DFT (LDA) run on CrV11(010) slab (Cmmm), film thickness 12.5 Å finished: WF = 5.2 eV
DFT-r2SCAN run on Al12Co(001) slab (Im-3), film thickness 3.7 Å finished: specific surface energy = 1.1 J m⁻²